Calculated properties

Task: estimate the r²SCAN result for Zn7In2Te9 in R3m.
Answer: magnetization M 0.0 Bohr magnetons per atom

Q: What does HSE06 give for monoclinic Y3La5O12 in Pm, No. 6?
A: The mean atomic volume is 16 A^3/atom.

Q: What does r²SCAN give for triclinic Ti3Zn2O8 in P-1, No. 2?
A: The theoretical density is 5.00 g/cm³, the ΔE vs. competing phases is 45 meV per atom and the cohesion energy is 5.83 eV per atom.
As measured, ZnTi1.5O4 (alloy, spinel, Fd-3m) has a density of 4.52 g/cm³ (X-ray density).

Task: estimate the r²SCAN result for trigonal Hf9Si8N16 in P31m, No. 157 (no spin).
Answer: calculated band gap 0.0 eV